Relaxed structures from a DFT study of Co(tmeda)Cl2 adsorbed on Co/Si-terminated CoSi(100) precovered with 5.1 CH3 per nm²

They can include metastable forms and reference structures, such as a clean host or a free molecule. Learned potentials proposed many of the starting structures, and made any amorphous part.

A slab (C14Cl2Co65H40N2Si64, net moment 1.6 μB), relaxed in rev-vdW-DF2 with the first 64 atoms held:
187
Lattice="12.4992 0 0 0 12.4992 0 0 0 27.5" pbc="T T F"
Co 0 2.219 6
Co 6.25 2.219 6
Co 3.125 5.344 6
Co 9.374 5.344 6
Co 0 8.469 6
Co 6.25 8.469 6
Co 3.125 11.594 6
Co 9.374 11.594 6
Si 0.983 0 6.055
Si 7.232 0 6.055
Si 4.107 3.125 6.055
Si 10.357 3.125 6.055
Si 0.983 6.25 6.055
Si 7.232 6.25 6.055
Si 4.107 9.374 6.055
Si 10.357 9.374 6.055
Si 4.687 0.58 6.874
Si 10.937 0.58 6.874
Co 2.468 1.562 6.929
Co 8.718 1.562 6.929
Si 1.562 3.704 6.874
Si 7.812 3.704 6.874
Co 5.593 4.687 6.929
Co 11.842 4.687 6.929
Si 4.687 6.829 6.874
Si 10.937 6.829 6.874
Co 2.468 7.812 6.929
Co 8.718 7.812 6.929
Si 1.562 9.954 6.874
Si 7.812 9.954 6.874
Co 5.593 10.937 6.929
Co 11.842 10.937 6.929
Co 4.687 2.468 8.21
Co 10.937 2.468 8.21
Co 1.562 5.593 8.21
Co 7.812 5.593 8.21
Co 4.687 8.718 8.21
Co 10.937 8.718 8.21
Co 1.562 11.842 8.21
Co 7.812 11.842 8.21
Si 0.58 1.562 8.264
Si 6.829 1.562 8.264
Si 3.704 4.687 8.264
Si 9.954 4.687 8.264
Si 0.58 7.812 8.264
Si 6.829 7.812 8.264
Si 3.704 10.937 8.264
Si 9.954 10.937 8.264
Co 5.344 0 9.138
Co 11.594 0 9.138
Si 3.125 0.983 9.084
Si 9.374 0.983 9.084
Co 2.219 3.125 9.138
Co 8.469 3.125 9.138
Si 0 4.107 9.084
Si 6.25 4.107 9.084
Co 5.344 6.25 9.138
Co 11.594 6.25 9.138
Si 3.125 7.232 9.084
Si 9.374 7.232 9.084
Co 2.219 9.374 9.138
Co 8.469 9.374 9.138
Si 0 10.357 9.084
Si 6.25 10.357 9.084
Co 0.023 2.215 10.41
Co 6.274 2.222 10.404
Co 3.145 5.374 10.409
Co 9.395 5.357 10.404
Co 0.02 8.483 10.433
Co 6.255 8.477 10.411
Co 3.135 11.588 10.427
Co 9.395 11.593 10.424
Si 4.11 3.126 10.465
Si 10.361 3.121 10.465
Si 0.983 6.27 10.49
Si 7.231 6.252 10.474
Si 4.104 9.36 10.518
Si 10.352 9.359 10.506
Si 0.991 12.485 10.493
Si 7.237 12.486 10.475
Si 10.951 0.549 11.323
Si 4.707 0.556 11.304
Co 2.498 1.509 11.336
Co 8.736 1.513 11.33
Si 1.588 3.675 11.295
Si 7.833 3.672 11.298
Co 5.601 4.645 11.33
Co 11.852 4.637 11.335
Si 4.694 6.819 11.332
Si 10.95 6.798 11.334
Si 7.811 9.928 11.321
Si 1.586 9.952 11.345
Co 5.606 10.914 11.327
Co 2.476 7.814 11.425
Co 8.732 7.776 11.353
Co 11.841 10.93 11.352
Co 4.719 2.468 12.525
Co 10.958 2.454 12.531
Co 1.578 5.57 12.534
Co 7.828 5.577 12.525
Co 4.722 8.731 12.637
Co 10.935 8.691 12.623
Co 7.85 11.848 12.56
Co 1.613 11.876 12.633
Si 0.578 1.587 12.736
Si 6.82 1.553 12.767
Si 3.686 4.7 12.76
Si 9.932 4.697 12.764
Si 0.602 7.749 12.843
Si 6.84 7.768 12.778
Si 3.755 10.945 12.833
Si 9.955 10.936 12.866
Co 2.241 3.047 13.398
Co 8.489 3.049 13.399
Co 11.624 6.149 13.414
Co 5.387 6.168 13.395
Co 8.47 9.286 13.421
Si 12.491 10.198 13.411
Co 5.409 12.404 13.486
Co 11.65 12.441 13.548
Si 3.283 0.924 13.601
Si 9.462 0.913 13.561
Si 0.129 4.022 13.568
Si 6.373 4.023 13.554
Co 2.216 9.384 13.553
Si 6.344 10.313 13.605
Si 9.461 7.124 13.722
Si 3.253 7.151 13.714
C 8.905 1.723 15.225
C 2.748 1.778 15.243
H 2.194 2.793 15.166
H 8.502 2.81 15.172
C 5.748 4.746 15.232
H 5.388 5.841 15.197
H 11.591 5.794 15.222
H 8.268 9.255 15.182
C 7.216 9.718 15.24
Co 0.753 11.115 15.228
C 11.994 4.717 15.253
C 5.57 0.227 15.449
C 2.775 6.722 15.527
H 10.499 9.595 15.548
C 8.985 6.721 15.55
Cl 12.091 0.53 15.661
H 8.105 1.173 15.736
H 5.544 1.305 15.672
H 11.176 4.125 15.688
H 4.909 4.189 15.671
H 2.942 5.645 15.69
H 9.164 5.652 15.743
H 1.72 6.945 15.729
H 7.924 6.934 15.747
H 6.609 8.944 15.733
Cl 2.698 10.058 15.679
H 2.051 1.166 15.83
H 3.653 1.999 15.821
H 6.532 12.333 15.808
H 9.795 1.807 15.865
H 0.35 4.773 15.944
H 6.601 4.781 15.927
H 7.356 10.59 15.894
H 12.33 8.209 15.951
H 4.762 12.22 15.995
H 3.403 7.303 16.221
H 9.601 7.314 16.247
H 10.334 11.186 16.345
C 10.664 10.148 16.482
N 12.105 10.115 16.818
C 12.491 8.693 16.925
H 1.049 8.599 17.19
H 10.072 9.678 17.292
H 11.87 8.184 17.688
H 3.701 11.29 18.006
H 3.729 0.57 18.052
C 12.245 10.781 18.148
H 11.71 11.737 18.081
N 1.815 12.208 18.155
H 1.736 1.8 18.26
H 0.161 1.005 18.414
H 1.798 10.144 18.405
C 3.239 12.176 18.463
C 1.22 0.928 18.687
C 1.163 11.005 18.663
H 11.698 10.156 18.884
H 3.43 12.149 19.561
H 1.304 0.981 19.798
H 1.112 11.033 19.779

A slab (C14Cl2Co65H40N2Si64, net moment 1.6 μB), relaxed in rev-vdW-DF2 with the first 64 atoms held:
187
Lattice="12.4992 0 0 0 12.4992 0 0 0 27.5" pbc="T T F"
Co 0 2.219 6
Co 6.25 2.219 6
Co 3.125 5.344 6
Co 9.374 5.344 6
Co 0 8.469 6
Co 6.25 8.469 6
Co 3.125 11.594 6
Co 9.374 11.594 6
Si 0.983 0 6.055
Si 7.232 0 6.055
Si 4.107 3.125 6.055
Si 10.357 3.125 6.055
Si 0.983 6.25 6.055
Si 7.232 6.25 6.055
Si 4.107 9.374 6.055
Si 10.357 9.374 6.055
Si 4.687 0.58 6.874
Si 10.937 0.58 6.874
Co 2.468 1.562 6.929
Co 8.718 1.562 6.929
Si 1.562 3.704 6.874
Si 7.812 3.704 6.874
Co 5.593 4.687 6.929
Co 11.842 4.687 6.929
Si 4.687 6.829 6.874
Si 10.937 6.829 6.874
Co 2.468 7.812 6.929
Co 8.718 7.812 6.929
Si 1.562 9.954 6.874
Si 7.812 9.954 6.874
Co 5.593 10.937 6.929
Co 11.842 10.937 6.929
Co 4.687 2.468 8.21
Co 10.937 2.468 8.21
Co 1.562 5.593 8.21
Co 7.812 5.593 8.21
Co 4.687 8.718 8.21
Co 10.937 8.718 8.21
Co 1.562 11.842 8.21
Co 7.812 11.842 8.21
Si 0.58 1.562 8.264
Si 6.829 1.562 8.264
Si 3.704 4.687 8.264
Si 9.954 4.687 8.264
Si 0.58 7.812 8.264
Si 6.829 7.812 8.264
Si 3.704 10.937 8.264
Si 9.954 10.937 8.264
Co 5.344 0 9.138
Co 11.594 0 9.138
Si 3.125 0.983 9.084
Si 9.374 0.983 9.084
Co 2.219 3.125 9.138
Co 8.469 3.125 9.138
Si 0 4.107 9.084
Si 6.25 4.107 9.084
Co 5.344 6.25 9.138
Co 11.594 6.25 9.138
Si 3.125 7.232 9.084
Si 9.374 7.232 9.084
Co 2.219 9.374 9.138
Co 8.469 9.374 9.138
Si 0 10.357 9.084
Si 6.25 10.357 9.084
Co 0.023 2.217 10.41
Co 6.273 2.221 10.406
Co 3.146 5.371 10.408
Co 9.396 5.35 10.404
Co 0.025 8.486 10.426
Co 6.254 8.483 10.415
Co 3.14 11.59 10.428
Co 9.389 11.596 10.429
Si 4.112 3.127 10.463
Si 10.36 3.12 10.467
Si 0.984 6.266 10.486
Si 7.228 6.252 10.474
Si 4.104 9.368 10.511
Si 10.351 9.363 10.503
Si 0.994 12.487 10.491
Si 7.23 12.477 10.505
Si 4.708 0.558 11.305
Si 10.951 0.555 11.322
Co 2.499 1.511 11.335
Co 8.735 1.505 11.344
Si 1.589 3.676 11.295
Si 7.835 3.674 11.3
Co 5.604 4.648 11.327
Co 11.854 4.637 11.335
Si 4.695 6.814 11.327
Si 10.957 6.795 11.322
Co 8.739 7.755 11.342
Si 7.806 9.936 11.306
Si 1.592 9.955 11.343
Co 11.846 10.937 11.342
Co 2.465 7.812 11.412
Co 5.613 10.905 11.356
Co 4.72 2.481 12.525
Co 10.96 2.457 12.532
Co 1.579 5.571 12.535
Co 7.831 5.589 12.524
Co 4.691 8.71 12.606
Co 10.961 8.692 12.597
Co 7.849 11.835 12.618
Co 1.621 11.879 12.63
Si 0.583 1.592 12.734
Si 6.825 1.565 12.768
Si 3.689 4.706 12.762
Si 9.931 4.702 12.766
Si 0.613 7.749 12.841
Si 6.826 7.827 12.793
Si 3.766 10.936 12.836
Si 9.975 10.967 12.864
Co 8.521 9.32 13.315
Co 2.242 3.052 13.399
Co 8.49 3.055 13.401
Co 5.394 6.175 13.39
Co 11.625 6.156 13.41
Si 12.494 10.207 13.401
Co 2.215 9.381 13.549
Co 5.416 12.427 13.466
Co 11.656 12.454 13.548
Si 3.287 0.928 13.595
Si 9.466 0.928 13.578
Si 0.127 4.027 13.571
Si 6.377 4.036 13.554
Si 3.247 7.147 13.713
Si 9.48 7.149 13.668
Si 6.378 10.279 13.747
C 8.925 1.745 15.241
C 2.755 1.782 15.239
H 2.197 2.794 15.167
H 8.504 2.823 15.179
C 11.978 4.731 15.249
C 5.76 4.773 15.232
H 11.571 5.809 15.21
H 5.397 5.866 15.194
Co 0.713 11.121 15.235
C 5.611 0.332 15.414
C 2.775 6.726 15.53
C 8.969 6.952 15.516
H 10.389 9.678 15.507
H 5.642 1.417 15.604
C 6.214 9.766 15.599
Cl 12.092 0.557 15.659
H 11.155 4.141 15.678
H 4.926 4.218 15.683
H 2.927 5.648 15.692
H 8.94 5.873 15.742
H 1.724 6.967 15.738
H 7.979 7.376 15.737
H 6.16 8.67 15.662
Cl 2.624 10.029 15.695
H 2.062 1.165 15.826
H 8.139 1.188 15.765
H 3.662 2.005 15.816
H 6.546 12.385 15.782
H 9.819 1.848 15.87
H 0.326 4.792 15.948
H 6.619 4.814 15.918
H 12.207 8.233 15.899
H 4.773 12.39 15.973
H 5.309 10.191 16.054
H 3.416 7.299 16.219
H 9.713 7.427 16.173
H 7.094 10.118 16.163
H 10.275 11.261 16.328
C 10.573 10.212 16.45
N 12.013 10.134 16.79
C 12.366 8.702 16.881
H 0.918 8.582 17.157
H 9.966 9.748 17.251
H 11.726 8.196 17.632
H 3.636 11.187 18.005
H 3.708 0.467 18.052
C 12.165 10.78 18.129
H 11.653 11.75 18.072
N 1.773 12.153 18.149
H 1.748 1.747 18.262
H 0.152 0.992 18.408
H 1.7 10.089 18.395
C 3.195 12.084 18.46
C 1.209 0.886 18.684
C 1.086 10.966 18.651
H 11.603 10.16 18.856
H 3.383 12.052 19.558
H 1.29 0.933 19.795
H 1.029 10.993 19.767

A slab (C14Cl2Co65H40N2Si64, net moment 1.8 μB), relaxed in rev-vdW-DF2 with the first 64 atoms held:
187
Lattice="12.4992 0 0 0 12.4992 0 0 0 27.5" pbc="T T F"
Co 0 2.219 6
Co 6.25 2.219 6
Co 3.125 5.344 6
Co 9.374 5.344 6
Co 0 8.469 6
Co 6.25 8.469 6
Co 3.125 11.594 6
Co 9.374 11.594 6
Si 0.983 0 6.055
Si 7.232 0 6.055
Si 4.107 3.125 6.055
Si 10.357 3.125 6.055
Si 0.983 6.25 6.055
Si 7.232 6.25 6.055
Si 4.107 9.374 6.055
Si 10.357 9.374 6.055
Si 4.687 0.58 6.874
Si 10.937 0.58 6.874
Co 2.468 1.562 6.929
Co 8.718 1.562 6.929
Si 1.562 3.704 6.874
Si 7.812 3.704 6.874
Co 5.593 4.687 6.929
Co 11.842 4.687 6.929
Si 4.687 6.829 6.874
Si 10.937 6.829 6.874
Co 2.468 7.812 6.929
Co 8.718 7.812 6.929
Si 1.562 9.954 6.874
Si 7.812 9.954 6.874
Co 5.593 10.937 6.929
Co 11.842 10.937 6.929
Co 4.687 2.468 8.21
Co 10.937 2.468 8.21
Co 1.562 5.593 8.21
Co 7.812 5.593 8.21
Co 4.687 8.718 8.21
Co 10.937 8.718 8.21
Co 1.562 11.842 8.21
Co 7.812 11.842 8.21
Si 0.58 1.562 8.264
Si 6.829 1.562 8.264
Si 3.704 4.687 8.264
Si 9.954 4.687 8.264
Si 0.58 7.812 8.264
Si 6.829 7.812 8.264
Si 3.704 10.937 8.264
Si 9.954 10.937 8.264
Co 5.344 0 9.138
Co 11.594 0 9.138
Si 3.125 0.983 9.084
Si 9.374 0.983 9.084
Co 2.219 3.125 9.138
Co 8.469 3.125 9.138
Si 0 4.107 9.084
Si 6.25 4.107 9.084
Co 5.344 6.25 9.138
Co 11.594 6.25 9.138
Si 3.125 7.232 9.084
Si 9.374 7.232 9.084
Co 2.219 9.374 9.138
Co 8.469 9.374 9.138
Si 0 10.357 9.084
Si 6.25 10.357 9.084
Co 0.025 2.219 10.413
Co 6.272 2.23 10.404
Co 3.143 5.358 10.405
Co 9.385 5.351 10.413
Co 0.013 8.479 10.428
Co 6.264 8.476 10.403
Co 3.137 11.594 10.422
Co 9.399 11.592 10.424
Si 4.111 3.127 10.472
Si 10.359 3.123 10.471
Si 7.231 6.238 10.489
Si 0.982 6.256 10.5
Si 4.112 9.378 10.478
Si 10.351 9.355 10.51
Si 0.99 12.486 10.494
Si 7.24 12.491 10.473
Si 10.955 0.546 11.327
Si 4.707 0.555 11.302
Co 2.49 1.507 11.345
Co 8.735 1.512 11.331
Si 1.593 3.683 11.306
Si 7.814 3.675 11.32
Co 11.871 4.636 11.344
Si 4.679 6.822 11.311
Si 10.945 6.796 11.333
Si 1.583 9.949 11.336
Si 7.817 9.929 11.318
Co 5.612 10.925 11.306
Co 5.591 4.659 11.351
Co 2.464 7.824 11.357
Co 8.731 7.767 11.358
Co 11.845 10.925 11.355
Co 4.712 2.447 12.527
Co 10.965 2.45 12.529
Co 1.618 5.6 12.582
Co 7.8 5.569 12.576
Co 10.935 8.684 12.63
Co 4.735 8.757 12.559
Co 1.617 11.848 12.629
Co 7.854 11.851 12.559
Si 0.576 1.571 12.743
Si 6.815 1.573 12.776
Si 3.721 4.638 12.788
Si 9.924 4.702 12.759
Si 6.84 7.762 12.766
Si 3.754 10.936 12.827
Si 0.602 7.747 12.864
Si 9.957 10.929 12.871
Co 2.234 3.042 13.409
Co 8.516 3.044 13.387
Co 11.616 6.145 13.411
Co 5.337 6.195 13.405
Co 8.47 9.278 13.419
Si 0.007 10.187 13.416
Co 2.233 9.326 13.546
Co 5.409 12.386 13.488
Si 3.281 0.91 13.605
Si 9.472 0.91 13.56
Si 0.135 4.027 13.574
Si 3.217 7.188 13.555
Si 6.348 10.305 13.582
Co 11.657 12.417 13.555
Si 6.367 4.039 13.715
Si 9.453 7.116 13.74
C 2.703 1.745 15.241
C 8.925 1.721 15.225
H 2.171 2.774 15.163
H 8.565 2.818 15.169
H 11.592 5.795 15.222
H 5.178 6.324 15.18
C 4.088 6.695 15.22
H 8.268 9.243 15.175
C 7.205 9.684 15.221
C 12.01 4.725 15.261
Co 0.77 11.035 15.275
C 5.528 0.024 15.475
H 10.555 9.436 15.533
C 5.959 3.789 15.579
C 8.984 6.698 15.567
Cl 12.054 0.423 15.703
H 8.108 1.192 15.734
H 11.204 4.128 15.712
H 9.152 5.623 15.738
H 6.607 8.896 15.7
Cl 2.727 9.935 15.684
H 5.25 1.025 15.825
H 1.975 1.138 15.794
H 4.885 3.913 15.785
H 3.534 5.908 15.751
H 7.922 6.909 15.764
H 4.157 7.615 15.82
H 6.569 12.34 15.779
H 9.814 1.776 15.869
H 3.585 1.952 15.859
H 6.265 2.787 15.911
H 0.373 4.798 15.942
H 12.432 8.069 15.886
H 7.319 10.551 15.885
H 4.88 11.782 15.965
H 6.521 4.535 16.165
H 9.601 7.271 16.278
H 10.373 11.005 16.369
C 10.716 9.968 16.481
N 12.157 9.946 16.815
C 0.069 8.526 16.878
H 1.125 8.44 17.153
H 10.13 9.472 17.28
H 11.947 7.983 17.616
H 3.717 0.445 17.99
H 3.723 11.166 17.977
H 11.722 11.518 18.127
N 1.822 12.049 18.143
H 1.698 1.639 18.24
C 12.288 10.577 18.162
H 0.145 0.81 18.432
H 1.854 9.986 18.41
C 3.252 12.05 18.426
C 1.212 0.758 18.682
C 1.203 10.834 18.667
H 11.77 9.916 18.886
H 3.461 12.046 19.521
H 1.318 0.818 19.79
H 1.159 10.869 19.783

A slab (C14Cl2Co65H40N2Si64, net moment 1 μB), relaxed in rev-vdW-DF2 with the first 64 atoms held:
187
Lattice="12.4992 0 0 0 12.4992 0 0 0 27.5" pbc="T T F"
Co 0 2.219 6
Co 6.25 2.219 6
Co 3.125 5.344 6
Co 9.374 5.344 6
Co 0 8.469 6
Co 6.25 8.469 6
Co 3.125 11.594 6
Co 9.374 11.594 6
Si 0.983 0 6.055
Si 7.232 0 6.055
Si 4.107 3.125 6.055
Si 10.357 3.125 6.055
Si 0.983 6.25 6.055
Si 7.232 6.25 6.055
Si 4.107 9.374 6.055
Si 10.357 9.374 6.055
Si 4.687 0.58 6.874
Si 10.937 0.58 6.874
Co 2.468 1.562 6.929
Co 8.718 1.562 6.929
Si 1.562 3.704 6.874
Si 7.812 3.704 6.874
Co 5.593 4.687 6.929
Co 11.842 4.687 6.929
Si 4.687 6.829 6.874
Si 10.937 6.829 6.874
Co 2.468 7.812 6.929
Co 8.718 7.812 6.929
Si 1.562 9.954 6.874
Si 7.812 9.954 6.874
Co 5.593 10.937 6.929
Co 11.842 10.937 6.929
Co 4.687 2.468 8.21
Co 10.937 2.468 8.21
Co 1.562 5.593 8.21
Co 7.812 5.593 8.21
Co 4.687 8.718 8.21
Co 10.937 8.718 8.21
Co 1.562 11.842 8.21
Co 7.812 11.842 8.21
Si 0.58 1.562 8.264
Si 6.829 1.562 8.264
Si 3.704 4.687 8.264
Si 9.954 4.687 8.264
Si 0.58 7.812 8.264
Si 6.829 7.812 8.264
Si 3.704 10.937 8.264
Si 9.954 10.937 8.264
Co 5.344 0 9.138
Co 11.594 0 9.138
Si 3.125 0.983 9.084
Si 9.374 0.983 9.084
Co 2.219 3.125 9.138
Co 8.469 3.125 9.138
Si 0 4.107 9.084
Si 6.25 4.107 9.084
Co 5.344 6.25 9.138
Co 11.594 6.25 9.138
Si 3.125 7.232 9.084
Si 9.374 7.232 9.084
Co 2.219 9.374 9.138
Co 8.469 9.374 9.138
Si 0 10.357 9.084
Si 6.25 10.357 9.084
Co 0.019 2.227 10.415
Co 6.269 2.229 10.414
Co 3.144 5.353 10.415
Co 9.391 5.352 10.416
Co 0.02 8.477 10.413
Co 6.267 8.476 10.413
Co 3.144 11.601 10.414
Co 9.394 11.603 10.413
Si 4.109 3.122 10.484
Si 10.357 3.12 10.485
Si 0.984 6.247 10.485
Si 7.232 6.245 10.488
Si 4.108 9.369 10.486
Si 10.359 9.371 10.484
Si 0.984 12.494 10.485
Si 7.234 12.496 10.483
Si 4.708 0.556 11.317
Si 10.958 0.555 11.319
Co 2.486 1.521 11.348
Co 8.735 1.522 11.348
Si 1.584 3.681 11.317
Si 7.831 3.682 11.322
Co 11.859 4.647 11.347
Si 4.705 6.805 11.323
Si 10.955 6.805 11.319
Co 8.734 7.773 11.347
Si 1.582 9.928 11.322
Si 7.83 9.931 11.315
Co 5.61 10.896 11.347
Co 11.861 10.896 11.35
Co 5.612 4.648 11.351
Co 2.485 7.772 11.352
Co 4.718 2.485 12.559
Co 10.965 2.48 12.563
Co 1.591 5.609 12.561
Co 7.841 5.612 12.569
Co 4.716 8.732 12.563
Co 10.968 8.729 12.558
Co 1.591 11.855 12.562
Co 7.842 11.856 12.557
Si 0.565 1.556 12.791
Si 6.814 1.562 12.79
Si 3.689 4.687 12.793
Si 9.937 4.685 12.789
Si 0.566 7.809 12.796
Si 6.814 7.811 12.793
Si 3.69 10.932 12.789
Si 9.941 10.936 12.786
Co 2.233 3.056 13.417
Co 8.483 3.058 13.424
Co 5.358 6.183 13.426
Co 11.604 6.182 13.428
Co 2.234 9.309 13.43
Co 8.486 9.315 13.418
Co 5.362 12.431 13.417
Co 11.607 12.432 13.425
Si 3.261 0.925 13.574
Si 9.498 0.922 13.575
Si 0.129 4.05 13.562
Si 6.377 4.054 13.591
Si 3.252 7.178 13.599
Si 9.499 7.187 13.584
Si 0.129 10.301 13.59
Si 6.379 10.303 13.582
C 2.627 1.644 15.25
H 2.211 2.72 15.219
H 8.455 2.714 15.23
C 11.958 4.794 15.219
H 5.307 5.861 15.219
H 11.585 5.888 15.219
C 8.875 7.973 15.24
H 2.176 8.983 15.218
H 8.476 9.062 15.187
H 5.323 12.103 15.215
H 11.563 12.09 15.226
C 8.854 1.631 15.26
C 5.724 4.782 15.261
C 2.615 7.913 15.262
C 5.741 11.026 15.258
C 11.989 11.017 15.268
H 11.119 4.203 15.616
H 1.817 1.039 15.681
H 8.033 1.043 15.697
H 4.904 4.204 15.71
H 1.822 7.323 15.744
H 8.051 7.415 15.707
H 4.927 10.437 15.704
H 11.185 10.415 15.715
H 3.479 1.716 15.944
H 9.715 1.67 15.946
H 0.315 4.831 15.915
H 3.478 8.012 15.939
H 9.743 8.052 15.913
H 6.596 11.101 15.947
H 6.575 4.861 15.955
H 0.348 11.091 15.953
H 9.436 5.144 16.659
H 11.821 2.449 16.922
H 1.054 2.68 17.278
H 9.82 3.126 17.648
H 9.443 6.638 17.633
C 0.098 2.338 17.69
C 9.246 5.563 17.656
Cl 1.821 5.201 17.909
H 8.195 5.371 17.94
Cl 11.935 7.274 17.932
H 0.169 1.274 17.98
Co 12.138 5.114 18.294
N 10.155 4.938 18.648
C 9.867 3.481 18.689
N 12.282 3.174 18.877
H 8.877 3.291 19.145
H 10.839 1.68 19.407
C 10.964 2.777 19.447
H 1.806 3.191 19.473
C 0.832 2.937 19.901
H 10.102 6.642 19.875
C 9.893 5.57 19.966
H 0.811 1.88 20.221
H 8.841 5.411 20.264
H 10.952 3.071 20.506
H 10.556 5.151 20.733
H 0.646 3.589 20.765

A slab (C14Cl2Co65H40N2Si64, net moment 1.5 μB), relaxed in rev-vdW-DF2 with the first 64 atoms held:
187
Lattice="12.4992 0 0 0 12.4992 0 0 0 27.5" pbc="T T F"
Co 0 2.219 6
Co 6.25 2.219 6
Co 3.125 5.344 6
Co 9.374 5.344 6
Co 0 8.469 6
Co 6.25 8.469 6
Co 3.125 11.594 6
Co 9.374 11.594 6
Si 0.983 0 6.055
Si 7.232 0 6.055
Si 4.107 3.125 6.055
Si 10.357 3.125 6.055
Si 0.983 6.25 6.055
Si 7.232 6.25 6.055
Si 4.107 9.374 6.055
Si 10.357 9.374 6.055
Si 4.687 0.58 6.874
Si 10.937 0.58 6.874
Co 2.468 1.562 6.929
Co 8.718 1.562 6.929
Si 1.562 3.704 6.874
Si 7.812 3.704 6.874
Co 5.593 4.687 6.929
Co 11.842 4.687 6.929
Si 4.687 6.829 6.874
Si 10.937 6.829 6.874
Co 2.468 7.812 6.929
Co 8.718 7.812 6.929
Si 1.562 9.954 6.874
Si 7.812 9.954 6.874
Co 5.593 10.937 6.929
Co 11.842 10.937 6.929
Co 4.687 2.468 8.21
Co 10.937 2.468 8.21
Co 1.562 5.593 8.21
Co 7.812 5.593 8.21
Co 4.687 8.718 8.21
Co 10.937 8.718 8.21
Co 1.562 11.842 8.21
Co 7.812 11.842 8.21
Si 0.58 1.562 8.264
Si 6.829 1.562 8.264
Si 3.704 4.687 8.264
Si 9.954 4.687 8.264
Si 0.58 7.812 8.264
Si 6.829 7.812 8.264
Si 3.704 10.937 8.264
Si 9.954 10.937 8.264
Co 5.344 0 9.138
Co 11.594 0 9.138
Si 3.125 0.983 9.084
Si 9.374 0.983 9.084
Co 2.219 3.125 9.138
Co 8.469 3.125 9.138
Si 0 4.107 9.084
Si 6.25 4.107 9.084
Co 5.344 6.25 9.138
Co 11.594 6.25 9.138
Si 3.125 7.232 9.084
Si 9.374 7.232 9.084
Co 2.219 9.374 9.138
Co 8.469 9.374 9.138
Si 0 10.357 9.084
Si 6.25 10.357 9.084
Co 0.021 2.231 10.416
Co 6.258 2.23 10.405
Co 3.143 5.345 10.422
Co 9.407 5.355 10.409
Co 0.005 8.47 10.426
Co 6.285 8.469 10.432
Co 3.132 11.616 10.417
Co 9.386 11.587 10.409
Si 0.976 0 10.504
Si 4.1 3.121 10.513
Si 10.364 3.129 10.467
Si 0.972 6.24 10.493
Si 7.251 6.249 10.469
Si 4.114 9.378 10.487
Si 10.355 9.359 10.5
Si 7.238 12.495 10.477
Si 10.931 0.548 11.306
Si 4.685 0.579 11.293
Co 8.719 1.542 11.308
Si 1.579 3.685 11.314
Si 7.818 3.674 11.308
Co 5.599 4.68 11.337
Si 4.723 6.821 11.309
Si 10.952 6.799 11.324
Co 2.483 7.782 11.28
Si 1.553 9.935 11.298
Co 5.608 10.919 11.293
Co 11.841 10.896 11.347
Co 2.481 1.53 11.404
Co 11.871 4.641 11.374
Co 8.738 7.78 11.381
Si 7.83 9.929 11.351
Co 10.95 2.454 12.525
Co 7.849 5.556 12.528
Co 4.733 2.467 12.614
Co 1.587 5.594 12.579
Co 4.744 8.718 12.585
Co 10.93 8.68 12.601
Co 1.562 11.791 12.578
Co 7.87 11.872 12.582
Si 0.584 1.573 12.814
Si 6.862 1.551 12.787
Si 3.747 4.687 12.81
Si 9.981 4.677 12.799
Si 6.892 7.726 12.799
Si 0.58 7.874 12.828
Si 9.967 10.876 12.787
Si 3.71 10.986 12.811
Co 8.499 3.024 13.441
Co 2.319 3.112 13.444
Co 11.743 6.175 13.42
Si 3.183 7.168 13.391
Co 2.278 9.298 13.361
Co 11.597 12.412 13.4
Co 5.356 12.493 13.368
Co 5.34 6.176 13.515
Co 8.496 9.267 13.532
Si 6.279 10.441 13.465
Si 9.468 0.924 13.576
Si 6.343 4.052 13.565
Si 3.236 0.912 13.692
Si 0.135 3.974 13.721
Si 9.517 7.061 13.74
Si 0.133 10.292 13.746
Co 6.364 8.749 14.864
H 11.463 0.024 15.152
C 10.361 0.369 15.215
H 8.246 3.051 15.182
C 7.165 3.482 15.212
C 2.7 3.82 15.29
C 12.153 6.769 15.288
H 3.367 9.809 15.417
C 2.656 0.644 15.51
C 12.068 3.589 15.522
H 3.77 3.698 15.524
H 2.415 4.865 15.484
C 9.119 6.5 15.531
H 0.735 6.764 15.503
H 10.987 3.755 15.64
H 9.46 5.458 15.633
H 11.734 7.742 15.558
H 1.644 1.041 15.674
H 12.287 2.529 15.721
H 6.576 2.68 15.681
H 8.042 6.546 15.731
Cl 5.58 6.624 15.708
C 12.48 10.156 15.666
H 4.941 11.606 15.664
H 9.831 12.045 15.713
H 2.642 12.064 15.718
Cl 8.367 9.466 15.759
H 10.443 1.252 15.864
H 7.268 4.36 15.865
H 11.666 6.003 15.904
H 2.115 3.168 15.954
H 0.579 9.317 16.047
H 11.435 10.013 15.984
H 0.366 11.088 16.109
H 3.359 1.149 16.191
H 0.114 4.205 16.249
H 9.638 7.125 16.268
H 3.639 8.253 16.268
C 3.742 9.341 16.347
H 7.276 11.701 16.364
N 5.167 9.696 16.536
C 5.202 11.188 16.656
H 8.357 1.134 16.877
C 6.502 11.82 17.135
H 3.134 9.711 17.196
N 6.357 0.758 17.397
H 4.387 11.464 17.351
C 7.672 1.302 17.718
H 5.355 8.02 17.808
C 5.608 9.085 17.816
H 7.599 2.383 17.9
H 6.691 9.189 17.937
H 6.873 11.309 18.053
H 4.406 0.765 18.235
C 5.433 1.06 18.485
H 8.112 0.825 18.624
H 5.43 2.145 18.661
H 5.091 9.571 18.665
H 5.723 0.555 19.436
